hexagonal Pd2Si (P-62m), Ir diffusion via vacancies, Pd-site substitutional–vacancy pair, vacancy also on the Pd site
functional: r2SCAN meta-GGA
Bader charge of Ir (at the transition state): -1.18 e
magnetic moment of Ir (at the transition state): 0 μB
relaxation volume (at the transition state): -2.5 Å³
shortest Ir-Si distance (at the transition state): 2.29 Å
shortest Ir-Pd distance (at the transition state): 2.78 Å

ZrN (Fm-3m), Ir on N's site
functional: r2SCAN meta-GGA
Bader charge of Ir: -1.98 e
magnetic moment of Ir: 0 μB
relaxation volume: 17.1 Å³
shortest Ir-Zr distance: 2.48 Å

bare (111)-oriented iridium surface, surface Ir atom (bonded to 9 Ir, and to Cl of the adsorbate; level with the adsorbate-free surface's top heavy atom; one of 6 alike) beside the adsorbed product of the step WCl4* → WCl3* + Cl* (earlier: WCl5 dissociates at its bond to Cl), adsorbate coverage of 0.98 per nm²
functional: r2SCAN on r2SCAN+rVV10 geometries
remark: the product may have lower forms
Bader charge of Ir (ground state): 0.06 e
Bader charge of Ir (with the core hole, counting its charge): -0.10 e

Ir dissolved interstitially in a-SiCN:H with 21% H, charge state +2, averaged over the lowest-energy site in each cell
functional: r2SCAN meta-GGA
remark: the glass is a bond-switching model; the guest binds to a flaw of the glass in some cells; an electronic state is unsure
Bader charge of Ir: -0.80 e
net spin moment: 1 μB